crystal	space group	theory	result
tetragonal BaC4O4	I4/mcm, No. 140	r²SCAN	in-plane (ab) electron effective mass 11 m_0; electron effective mass along [001] 1.9 m_0
orthorhombic Ba2SiP4	Pnma, No. 62	r2SCAN+rVV10	electron effective mass along [001] 0.84 m_0; electron effective mass along a 1.1 m_0; conduction-band effective mass along b 1.9 m_0